| Compound | Symmetry | Case | Functional | Result |
|---|---|---|---|---|
| CeRh2Sn2 | P4/nmm | - | r2SCAN | mass density 9.00 g/cm3 |
| IrTiSr | P4/nmm | - | r2SCAN | Fermi-level DOS projected onto Sr 4d orbitals (per eV per Sr atom) 0.74; Fermi-level DOS projected onto Ti 3d orbitals (per eV per Ti atom) 1.69; Fermi-level DOS projected onto Ir 5d orbitals (per eV per Ir atom) 0.31 |
| NpY2Li3Se6 | C2/m | neptunium-237 Mössbauer spectra | r2SCAN | Np IS vs. NpAl2 23 mm/s |
| YFe2Ga2B | P4/mmm | - | r2SCAN | interband ε_2 at 0.5 eV 77; interband ε_2 at 0.75 eV 45; interband ε_2 at 1 eV 32; interband ε_2 at 1.25 eV 22; interband ε_2 at 1.5 eV 18; interband ε_2 at 2 eV 14 |
| YScPtAg | P4mm | - | r2SCAN | interband ε_2 at 0.5 eV 47; interband ε_2 at 0.75 eV 22; interband ε_2 at 1 eV 13; interband ε_2 at 1.25 eV 10; interband ε_2 at 1.5 eV 9.7; interband ε_2 at 2 eV 8.2 |
| Pt6MgSb | P4/mmm | - | r2SCAN | small-sphere absorption in water over the 400–700 nm range 9.7 μm²/μm³; small-sphere absorption in water over the 700–1350 nm range 3.0 μm²/μm³ |
| BaMg11 | I41/amd | - | r2SCAN | closest Mg–Mg contact distance 3.03 angstrom; shortest Ba–Mg distance 3.89 angstrom |
| Fe8ZrY3 | R3m | - | r2SCAN | average Bader volume of Y 14.9 Å^3; average Bader volume of Zr 15.9 Å^3; average Bader volume of Fe 16.7 Å^3 |
| PdLa5Se8 | I-4 | - | r2SCAN+rVV10 | effective mass of holes in the a–b plane 1.8 m_e; hole effective mass along the c axis 29 m_e |
| ordered Zr2Sn0.5Ge0.5 | P4/mcc | - | r2SCAN | D(E_F) 0.48 per eV per atom |
| Pt4Sr2Ge3Sb | P-4m2 | - | r2SCAN | 450 nm reflectance 49 %; 550 nm reflectance 54 %; 633 nm reflectance 61 %; 650 nm reflectance 63 % |
| AlPt3Ni | Cmcm | - | r2SCAN | B_0 229 GPa |